Task: estimate the r²SCAN result for a Zn atom (bonded to 3 O and 1 H; to 3 O without the defect; 1.87 Å from the defect) at interstitial H (charge -1; as H on metal; nearest metals In at 1.9 Å, Zn at 1.9 Å, In at 2.3 Å, Ga at 3.1 Å and In at 3.3 Å) in InGaZnO4 in a low-density amorphous state at 4.75 g/cm³ (remark: such values missed their lab check; a learned potential made the glass; usually not the lowest form at this charge; includes a lasting rearrangement of the glass; the sign means little, as η is near 1).
Answer: ⁶⁷Zn quadrupolar coupling constant C_Q -36.1 MHz and asymmetry parameter η of the electric field gradient tensor 0.92